V_O in a-In-La-O (In:La = 5:1), averaged across sites | DFT-HSE06 (remark: a learned potential made the glass; not checked against measurements) | lowest single-step vacancy migration energy, charge state +2 0.36 eV